Simulation summary

formula & space group & case & theory & cell volume per atom [Å³ per atom] \\
\hline
orthorhombic HfPtS₂Se₂ & Imm2 & - & MACE-MPA-0 (machine-learned potential) & 22.9 \\
hexagonal Fe₇Ni & P6̄m2 & uniaxially strained by -2% along [0001] & PBEsol & 9.8 \\